DFT results

gas-phase dissociative ionization e⁻ + Te(NHMe)2 → Te(NHMe) + NHMe⁺ (rearranged) + 2 e⁻
functional: ωB97M-V//ωB97X-D3(BJ)
remark: not checked against measurements
thermochemical threshold energy at 0 K: 7.95 eV

Cl⁻ + SnClBr⁺ ion-pair channel of gas-phase SnCl₂Br under electron impact
functional: r2SCAN-D4//ωB97X-D3(BJ)
remark: not checked against measurements
thermochemical threshold energy at 0 K: 8.07 eV